Simulation summary

Compound; Symmetry; System; Theory; Remark; Result
CuLi2O3; C2/m, monoclinic; -; r²SCAN+U; -; "density 4.18 g/cm3; decomposition energy ΔEd (compound minus competing phases) 96 meV per atom; density of states at the Fermi energy 0.31 per eV per atom"
ThB12; Fm-3m; -; r2SCAN; -; "G-modulus 219 GPa; modulus of elasticity 502 GPa"
Zn6Mn5Ge3N14; R3; -; r2SCAN; -; "density 5.63 g/cm3; decomposition energy ΔEd (compound minus competing phases) 118 meV per atom; cohesive energy per atom 3.94 eV/atom; density of states at the Fermi energy 0.20 per eV per atom"
OSb2Te2; R-3m, rhombohedral; -; r²SCAN+D4; -; calculated energy gap 0.27 eV
CaPt3S4; Pm-3n, cubic; -; r²SCAN, intrinsic part, bands filled at 300 K; -; "spin Hall conductivity (r2SCAN) 11 ħ/e S/cm; r2SCAN spin Hall conductivity with spin polarization parallel to the spin current 0 ħ/e S/cm"
InO4SiY; Pnma, orthorhombic; -; HSE06; -; calculated energy gap 2.21 eV
GeNi7O12; P1, triclinic; -; r²SCAN+U; -; magnetic moment per atom 0.40 Bohr magnetons per atom
NbSiTaTe4; P21/c, monoclinic; temperature: 300; Boltzmann equation in r²SCAN+rVV10; -; "r2SCAN+vdW average phonon linewidth-to-frequency ratio at 300 K 0.6 %; proportion of κL due to wave-like phonon tunnelling at 300 K (Boltzmann equation, r2SCAN) 2.00 %"
Al4B2O9; Cmc21, orthorhombic; temperature: 300; r2SCAN; -; lattice thermal conductivity along [001] at 300 K obtained by solving the BTE with r2SCAN force constants 10.30 W/mK
Tl2SrTiS4; I-42m; -; r²SCAN+rVV10; -; average volume per atom 26.0 Å³/atom
Co3CrO6; R3; temperature: 300; HSE06; without scattering by spins; "HSE06 BTE lattice thermal conductivity κL in the best-conducting direction at 300 K 80.56 W/mK; Tr(κL)/3 of the isotope-pure crystal at 300 K from the phonon Boltzmann equation with HSE06 73.81 W/mK; κL along a at 300 K (HSE06, BTE) 69.81 W/mK; lattice contribution to the thermal conductivity along b at 300 K (Boltzmann transport, HSE06 hybrid functional) 69.81 W/mK; component of the lattice thermal conductivity tensor along c at 300 K (DFT-HSE06, BTE) 80.56 W/mK"
BSi2Ti6(11-20); P-62m, hexagonal; -; r2SCAN; -; surface energy 2.40 J/m2